Calculated properties

beta-Ga2O3 (C2/m), Mn on Ga's site, charge +1, spin 3/2, on the Ga site with 6 O at a mean 2.00 Å, about Cs symmetry, nucleus: Ga with 6 O at 1.92 to 2.13 Å, 3.06 Å from the atom with the most spin, mean of 2 alike / HSE06 / e²qQ/h for ⁶⁹Ga: 16.0 MHz / nuclear quadrupole coupling asymmetry η: 0.63 / Voronoi spin population of the atom: 0.005 electrons / site-projected net spin of s character (PAW sphere): 0.003 electrons / spin-up minus spin-down p occupation in the atom's PAW sphere: 0.003 electrons
single Nb atom on suspended single-layer 1T-PtS2 with one V_S in the top face / HSE06+rVV10 on r2SCAN+rVV10 geometries (remark: the same calculation in r2SCAN+rVV10 missed its lab check; a lower state that displaces an atom of the sheet isn't counted) / binding energy at the most stable site, relative to the free atom (positive = bound): 6.51 eV